{"formula": "GaNbC2", "sg": "P63mc", "case": "(10-10) surface, 5.9 Å film", "xc": "HSE06@PBE", "valence band maximum below the vacuum level [eV]": 3.60}